[r²SCAN] Li6 Lu1 P3 [P3̄m1]: net magnetic moment = 0.00 μB per atom
[r2SCAN+rVV10] Li2Sr3CuP3 [P-62m]: net magnetic moment = 0.00 μB per atom
[r²SCAN] Zr5MnPb3 [P63/mcm]: net magnetic moment = 0.00 μB per atom
[r²SCAN] Al1 B2 V5 [I4/mcm]: net magnetic moment = 0.00 μB per atom
[r2SCAN+D4] I5 O1 P1 S1 [P1]: net magnetic moment = 0.00 μB per atom
[GGA-PBE] Gd1 N2 S1 V1 [Cmcm]: net magnetic moment = 1.35 μB per atom
[optB86b-vdW] NaSbO₃ (sodium antimonate) [C2/m]: net magnetic moment = 0.00 μB per atom
[r²SCAN] SrRu2Ge2 [P4/nmm]: net magnetic moment = 0.00 μB per atom